Task: estimate the DFT-r2SCAN result for an In atom (with a share of the trapped electrons; neighbours O at 2.13, 2.23 and 2.30 Å; nearest metal Zn at 2.82 Å; 4.48 Å from the defect) at interstitial H (charge -1; as a hydroxyl; nearest metals Zn at 2.3 Å, Zn at 2.4 Å, Ga at 3.0 Å, In at 3.0 Å and Zn at 3.0 Å) in low-density a-InGaZnO4 (ρ = 5.53 g/cm³) (remark: such values missed their lab check, which had only other elements; a learned potential made the glass; metals trap two of the electrons, and in HSE06 such forms are almost never as stable as charge +1; includes a lasting rearrangement of the glass; the sign means little, as η is near 1).
Answer: quadrupole coupling constant C_Q of ¹¹⁵In -311 MHz and EFG asymmetry parameter η 0.96

Q: What does HSE06 on r²SCAN geometries give for an In atom (bonded to 5 O; 2.61 Å from the defect) at an O vacancy (charge +2; the missing O was bonded to 3 In; nearest metals In at 2.2 Å, In at 2.4 Å, In at 2.6 Å, In at 3.2 Å and In at 3.6 Å) in amorphous In2O3 (a-In2O3) (remark: such values missed their lab check, which had only other elements; a learned potential made the glass)?
A: The quadrupole coupling constant C_Q of ¹¹⁵In is 375 MHz.

Task: estimate the LAK on r²SCAN geometries result for an In atom (bonded to 5 O at 2.09 to 2.21 Å) in amorphous indium gallium zinc oxide with an atomic ratio of In:Ga:Zn = 5:1:3 (pristine, quenched model 1) (remark: such values missed their lab check, which had only other elements; a learned potential made the glass).
Answer: quadrupole coupling constant C_Q of ¹¹⁵In 248 MHz

Q: What does HSE06 on r²SCAN geometries give for an In atom (bonded to 6 O at 2.07 to 2.40 Å) in amorphous In-Ga-Zn oxide (In:Ga:Zn = 2:1:1) (defect-free, quenched sample 7) (remark: such values missed their lab check, which had only other elements; a learned potential made the glass)?
A: The quadrupole coupling constant C_Q of ¹¹⁵In is -232 MHz.

Task: estimate the HSE06 on r²SCAN geometries result for an In atom (bonded to 5 O at 2.07 to 2.30 Å) in amorphous indium gallium oxide with an atomic In:Ga ratio of 3:1 (pristine, quenched model 4) (remark: such values missed their lab check, which had only other elements; a learned potential made the glass).
Answer: quadrupole coupling constant C_Q of ¹¹⁵In 308 MHz

Task: estimate the HSE06 on r²SCAN geometries result for an In atom (bonded to 6 O; to 5 O without the defect; 2.95 Å from the defect) at interstitial H (charge -1; as a hydroxyl; nearest metals Zn at 2.3 Å, In at 2.6 Å, In at 2.8 Å, Zn at 2.9 Å and In at 2.9 Å) in amorphous indium gallium zinc oxide with an atomic ratio of In:Ga:Zn = 5:1:6 (remark: such values missed their lab check, which had only other elements; a learned potential made the glass; it may ionize in a larger cell; metals trap two of the electrons, and in HSE06 such forms are almost never as stable as charge +1).
Answer: quadrupole coupling constant C_Q of ¹¹⁵In -196 MHz

Q: What does LAK on r²SCAN geometries give for an In atom (with a share of the trapped electrons; neighbours O at 2.14, 2.16, 2.21 and 2.36 Å; nearest metal In at 2.69 Å; 2.25 Å from the defect) at an O vacancy holding one H (charge -1; as H on metal; the missing O was bonded to 3 In; nearest metals In at 2.1 Å, In at 2.2 Å, In at 2.3 Å, In at 2.6 Å and In at 3.6 Å) in amorphous In-Ga-Zn oxide (In:Ga:Zn = 10:1:1) (remark: such values missed their lab check, which had only other elements; a learned potential made the glass; it may ionize in a larger cell; metals trap two of the electrons, and in HSE06 such forms are almost never as stable as charge +1; the sign means little, as η is near 1)?
A: The quadrupole coupling constant C_Q of ¹¹⁵In is -267 MHz and the EFG asymmetry parameter η is 0.88.

Q: What does HSE06 on r²SCAN geometries give for an In atom (bonded to 6 O; 2.87 Å from the defect) at interstitial H (charge +1; as a hydroxyl; nearest metals In at 2.5 Å, Ga at 2.7 Å, In at 2.7 Å, In at 2.9 Å and Ga at 2.9 Å) in amorphous In-Ga-Zn oxide (In:Ga:Zn = 2:1:2) (remark: such values missed their lab check, which had only other elements; a learned potential made the glass)?
A: The quadrupole coupling constant C_Q of ¹¹⁵In is -197 MHz.

Task: estimate the DFT-r2SCAN result for an In atom (bonded to 5 O; 3.09 Å from the defect) at interstitial H (charge -1; as a hydroxyl; nearest metals In at 2.5 Å, In at 2.8 Å, In at 2.8 Å, In at 3.1 Å and In at 3.4 Å) in amorphous indium zinc oxide with an atomic In:Zn ratio of 2:1 (remark: such values missed their lab check, which had only other elements; a learned potential made the glass; metals trap two of the electrons, and in HSE06 such forms are almost never as stable as charge +1; includes a lasting rearrangement of the glass).
Answer: quadrupole coupling constant C_Q of ¹¹⁵In -182 MHz and EFG asymmetry parameter η 0.45

Task: estimate the HSE06 on r²SCAN geometries result for an In atom (bonded to 6 O; 3.77 Å from the defect) at an O vacancy holding two H (charge 0; as two H on metals; the missing O was bonded to 3 In; nearest metals In at 2.0 Å, In at 2.2 Å, In at 2.5 Å, Zn at 2.6 Å and In at 3.6 Å) in amorphous indium gallium zinc oxide with an atomic ratio of In:Ga:Zn = 3:1:1 (remark: such values missed their lab check, which had only other elements; a learned potential made the glass).
Answer: quadrupole coupling constant C_Q of ¹¹⁵In -352 MHz

Q: What does DFT-r2SCAN give for an In atom (bonded to 5 O at 2.04 to 2.21 Å) in amorphous indium gallium zinc oxide with an atomic ratio of In:Ga:Zn = 3:1:2 (pristine, quenched model 6) (remark: such values missed their lab check, which had only other elements; a learned potential made the glass)?
A: The quadrupole coupling constant C_Q of ¹¹⁵In is -336 MHz and the EFG asymmetry parameter η is 0.72.

Q: What does LAK on r²SCAN geometries give for an In atom (bonded to 6 O at 2.18 to 2.38 Å) in amorphous In-Zn oxide (In:Zn = 1:2) (defect-free, quenched sample 1) (remark: such values missed their lab check, which had only other elements; a learned potential made the glass)?
A: The quadrupole coupling constant C_Q of ¹¹⁵In is 89 MHz.

Task: estimate the LAK on r²SCAN geometries result for an In atom (bonded to 5 O at 2.01 to 2.20 Å) in amorphous indium zinc oxide with an atomic In:Zn ratio of 5:1 (pristine, quenched model 1) (remark: such values missed their lab check, which had only other elements; a learned potential made the glass).
Answer: quadrupole coupling constant C_Q of ¹¹⁵In -190 MHz

Task: estimate the HSE06 on r²SCAN geometries result for an In atom (bonded to 6 O at 2.12 to 2.31 Å) in amorphous indium gallium zinc oxide with an atomic ratio of In:Ga:Zn = 4:2:3 (pristine, quenched model 3) (remark: such values missed their lab check, which had only other elements; a learned potential made the glass).
Answer: quadrupole coupling constant C_Q of ¹¹⁵In 118 MHz

Q: What does DFT-r2SCAN give for an In atom (with a share of the trapped electrons; neighbours O at 2.09, 2.09 and 2.11 Å; nearest metal Ga at 2.61 Å; 2.21 Å from the defect) at an O vacancy holding one H (charge -1; as H on metal; the missing O was bonded to 3 In and 1 Ga; nearest metals In at 2.2 Å, In at 2.2 Å, Ga at 2.6 Å, In at 2.9 Å and In at 3.0 Å) in amorphous indium gallium zinc oxide with an atomic ratio of In:Ga:Zn = 4:1:1 (remark: such values missed their lab check, which had only other elements; a learned potential made the glass; metals trap two of the electrons, and in HSE06 such forms are almost never as stable as charge +1; includes a lasting rearrangement of the glass)?
A: The quadrupole coupling constant C_Q of ¹¹⁵In is 171 MHz and the EFG asymmetry parameter η is 0.59.

Task: estimate the LAK on r²SCAN geometries result for an In atom (bonded to 5 O; 2.82 Å from the defect) at interstitial H (charge +1; as a hydroxyl; nearest metals Ga at 2.4 Å, Zn at 2.8 Å, In at 2.8 Å, In at 3.4 Å and In at 3.5 Å) in amorphous indium gallium zinc oxide with an atomic ratio of In:Ga:Zn = 2:3:1 (remark: such values missed their lab check, which had only other elements; a learned potential made the glass).
Answer: quadrupole coupling constant C_Q of ¹¹⁵In 175 MHz

Q: What does DFT-r2SCAN give for an In atom (bonded to 5 O; 2.88 Å from the defect) at an O vacancy holding two H (charge +2; as one H on metal and a hydroxyl; the missing O was bonded to 3 In; nearest metals In at 2.1 Å, In at 2.2 Å, In at 2.9 Å, Zn at 3.5 Å and In at 3.6 Å) in amorphous In-Zn oxide (In:Zn = 1:5) (remark: such values missed their lab check, which had only other elements; a learned potential made the glass)?
A: The quadrupole coupling constant C_Q of ¹¹⁵In is 270 MHz and the EFG asymmetry parameter η is 0.28.